Rb4IrO4 in C2/m by r²SCAN (remark: doubtful) => electron band mass 4.01 m_0
Sc2CuAgO4 in C2/m by GGA-PBEsol => electron band mass 0.66 m_0
Bi2Sb4O8BrCl in I4/mmm, no. 139 by HSE => electron band mass 0.29 m_0
Rb6Tl3AsP2 in C2, no. 5 by r²SCAN (remark: doubtful) => electron band mass 0.87 m_0
Cu2InAlTe4 in I-42m, no. 121 by r²SCAN (remark: doubtful) => electron band mass 0.10 m_0
LuGaO3 in R-3c, no. 167 by MVS => electron band mass 0.39 m_0
AgSbS2 in Pnma by r2SCAN+SOC => electron band mass 0.39 m_0
Sr2MgS3 in P-3m1, no. 164 by r2SCAN+D3(BJ) => electron band mass 0.43 m_0
Ca2TiGeO6 in I4/m, no. 87 by GGA-PBEsol => electron band mass 0.76 m_0
KAuS3 in C2/c, no. 15 by r²SCAN => electron band mass 0.81 m_0
MgZn2CdSSeTe2 in P1 by GGA-PBEsol => electron band mass 0.12 m_0
KGaSe2 in C2/c, no. 15 by GGA-PBEsol (remark: doubtful) => electron band mass 0.24 m_0
In4Se3S in P2/m, no. 10, nanosheet, layer number N = 1 by rVV10 => electron band mass 0.19 m_0
MgTl2SiTe2Se2 in C2, no. 5 by GGA-PBEsol => electron band mass 0.26 m_0
Rb2ReI6 in Fm-3m, no. 225 by TASK (remark: not the ground state; doubtful) => electron band mass 1.49 m_0
magnesium iodide (MgI2) in R-3m, no. 166, nanosheet, 2L by HISS => electron band mass 0.37 m_0
SrPb5Te6 in P-31m, no. 162 by r²SCAN => electron band mass 0.19 m_0
rubidium calcium fluoride (RbCaF3) in P4/mbm, no. 127 by r²SCAN => electron band mass 0.51 m_0
Ca2LaTaO6 in C2/m, no. 12 by r2SCAN+D3(BJ)-ATM => electron band mass 0.81 m_0
FrAgSnCl4F2 in C2, no. 5 by HISS => electron band mass 0.61 m_0
gallium monochloride (GaCl) in C2/m, no. 12, nanosheet, layer number N = 1 by r2SCAN+D3(BJ) => electron band mass 0.10 m_0
HfSSe in C2/c, sheet, 2 layers by HSE06+D3 (remark: doubtful) => electron band mass 0.40 m_0
In2Ga2Te3S3 in Cm by r²SCAN => electron band mass 0.18 m_0
Ca5MgTe6 in C2/m by SG4 (remark: doubtful) => electron band mass 0.36 m_0
BaSbSe2F in P21/c, sheet, 2 layers by rVV10 => electron band mass 0.32 m_0
Ge4SeTe3 in P2/c, no. 13 by r²SCAN => electron band mass 0.08 m_0
AgPbI3 in Cmc21 by rev-vdW-DF2 => electron band mass 0.47 m_0
CaOCl in C2/m, sheet, 3 layers by r2SCAN+D3(BJ) (remark: doubtful) => electron band mass 0.86 m_0
TlBO3 in R-3c, no. 167 by LDA => electron band mass 0.33 m_0
Y3GaAl3N7 in Cm by mBJ => electron band mass 0.42 m_0
ZrSnS4 in P21/m, no. 11 by TASK => electron band mass 0.94 m_0
Pb3TeSeBr2 in P-1, no. 2 by r²SCAN => electron band mass 0.29 m_0